Computed values

crystal; theory; remark; surface reaction energy ΔE, each adsorbate in its own cell [eV]
reaction MoCp(NO)* → Mo(NO)* + (Cp)* on Mo(321); RPBE//rev-vdW-DF2; "this method puts whole depositions too far uphill; a ligand is bound by another atom than usual"; -0.77
CH₃C(CH₂)C(CH₂)CH₂* + O* → CH₃C(CH)C(CH₂)CH₂* + OH* on Ru(101̄5); optB88-vdW//rev-vdW-DF2; not checked against measurements; 0.30